First-principles data

V4Cr2Ga in #166 was studied in r²SCAN+SOC, where its magnetic anisotropy constant equals 0.43 MJ/m³ and its magnetic anisotropy energy equals 0.042 meV per magnetic atom.
Within r²SCAN+SOC, V2CrAs4 in #12 is found to have a magnetic anisotropy constant of 0.20 MJ/m³, a magnetic anisotropy energy of 0.051 meV per magnetic atom, a magnetic anisotropy field of 1.3 T, a magnetic hardness parameter of 1.30 and a bound on the energy product of 30 kJ/m³.